Computed values

hybrid DFT (HSE06) run on Ti3CuZn2 [P4/mmm] finished: calculated band-gap energy = 0.00 eV
MS0 run on Hf2CoNi2Si4 [P3m1], neutral Si interstitial, 36-atom cell, from the pure elements (remark: doubtful: it includes the strain energy of another functional's geometry) finished: formation enthalpy = -0.56 eV
DFT (r2SCAN) run on hexagonal Ga6Pd5NiHf6 [P-6], closely spaced dopants finished: minimum Ni–Ni separation = 2.962 Å
r²SCAN+D3(BJ) run on β-indium monoselenide, ultrathin sheet, 2-layer slab finished: valence band maximum below the vacuum level = 5.93 eV
hybrid DFT (HSE06) run on Mg3Zn3S4Se2 [Cm] finished: lattice parameter along the a axis = 14.72 Å, lattice parameter b = 3.988 Å, c lattice constant = 9.481 Å
DFT (PBEsol) run on triclinic Sn2CuLa8 [P-1] finished: Θ_D (elastic) = 139.6 K
AM05 run on tetragonal CuPdHf [P4/nmm], Ag_Pd, site fraction 1/8 (remark: doubtful: it includes the strain energy of another functional's geometry) finished: substitutional energy = 1.25 eV
v2-sregTM run on tetragonal Al2Rh2Sr [P4/nmm] finished: DOS within ~0.2 eV of E_F = 0.440 states/eV per atom
HSEsol run on (100) orthorhombic Hg2Cd2MgS5 surface [Imm2], d_slab = 4.1 Å finished: valence band maximum below the vacuum level = 6.34 eV
DFT (PBEsol) run on K2TiFeO6 [P4mm], neutral O vacancy (next to 1 Fe), 40-atom cell, from the pure elements finished: formation enthalpy = 1.22 eV
HSEsol run on Sc2PdCu2 [P4/mbm] finished: calculated band-gap energy = 0.00 eV
hybrid DFT (HSE06) run on Mn2CoS6 [C2/m] finished: magnetization M = 0.57 μB per atom